- gaseous RhCl2(OH), name: dichloro(hydroxo)rhodium: ωB97M-V//ωB97X-D3(BJ) Rh 4d character of the added electron's orbital in the geometry-optimised anion 75 %, Cl 3p character of the added electron's orbital in the geometry-optimised anion 14 %, Rh 5s character of the added electron's orbital in the geometry-optimised anion 6 %, RMS orbital radius of the additional electron in the relaxed negative ion 1.4 Å
- gaseous RhCp(CO), name: carbonyl(cyclopentadienyl)rhodium: ωB97M-V//ωB97X-D3(BJ) Rh 4d character of the added electron's orbital in the geometry-optimised anion 63 %, C 2p character of the added electron's orbital in the geometry-optimised anion 31 %, O 2p character of the added electron's orbital in the geometry-optimised anion 4 %, RMS orbital radius of the additional electron in the relaxed negative ion 1.8 Å
- gaseous RhMeF, name: fluoro(methyl)rhodium: ωB97M-V//ωB97X-D3(BJ) Rh 4d character of the added electron's orbital in the geometry-optimised anion 41 %, Rh 5s character of the added electron's orbital in the geometry-optimised anion 39 %, C 2p character of the added electron's orbital in the geometry-optimised anion 17 %, RMS orbital radius of the additional electron in the relaxed negative ion 1.7 Å
- gaseous Rh(O2CH)2, name: bis(formato)rhodium: ωB97M-V//ωB97X-D3(BJ) Rh 4d character of the added electron's orbital in the geometry-optimised anion 82 %, Rh 5s character of the added electron's orbital in the geometry-optimised anion 14 %, RMS orbital radius of the additional electron in the relaxed negative ion 1.3 Å
- gaseous RhHF2, name: difluorohydridorhodium: ωB97M-V//ωB97X-D3(BJ) Rh 4d character of the added electron's orbital in the geometry-optimised anion 77 %, F 2p character of the added electron's orbital in the geometry-optimised anion 10 %, Rh 5s character of the added electron's orbital in the geometry-optimised anion 10 %, RMS orbital radius of the additional electron in the relaxed negative ion 1.2 Å
- gaseous RhFCl2, name: dichlorofluororhodium: ωB97M-V//ωB97X-D3(BJ) (remark: a ground state's spin is unsure) Rh 4d character of the added electron's orbital in the geometry-optimised anion 72 %, Cl 3p character of the added electron's orbital in the geometry-optimised anion 28 %, RMS orbital radius of the additional electron in the relaxed negative ion 1.6 Å
- gaseous Rh(Me-amd)(cod), name: (1,5-cyclooctadiene)(N,N'-dimethylacetamidinato)rhodium: ωB97M-V//ωB97X-D3(BJ) (remark: the ion is at best metastable) Rh 4d character of the added electron's orbital in the geometry-optimised anion 44 %, C 2p character of the added electron's orbital in the geometry-optimised anion 40 %, contribution from outside the free atoms' occupied shells to the extra electron's orbital in the optimised anion 6 %, RMS orbital radius of the additional electron in the relaxed negative ion 2.0 Å
- gaseous Rh(MeCp)(C2H4), name: (ethylene)(methylcyclopentadienyl)rhodium: ωB97M-V//ωB97X-D3(BJ) Rh 4d character of the added electron's orbital in the geometry-optimised anion 56 %, C 2p character of the added electron's orbital in the geometry-optimised anion 33 %, Rh 5s character of the added electron's orbital in the geometry-optimised anion 6 %, RMS orbital radius of the additional electron in the relaxed negative ion 1.8 Å